Calculated properties

PET-OMat-S (machine-learned potential) gives trigonal ordered Hf$_{0.75}$Zr$_{0.25}$AlN$_2$ (P$\bar{3}$m1) a formation energy of -1.2 eV per atom.